HfNb3Mn8 in Cm by DFT (r2SCAN) => closest Mn–Mn contact distance 2.41 Å, distance between the nearest niobium and manganese atoms 2.86 Å, closest Nb–Nb contact distance 2.88 Å, distance between the nearest hafnium and manganese atoms 2.91 Å